Within r2SCAN+D4, AlAsS4 (I-4, No. 82) (remark: without LO-TO splitting) is found to have a maximum zone-center phonon frequency (no LO-TO splitting) of 457 cm-1.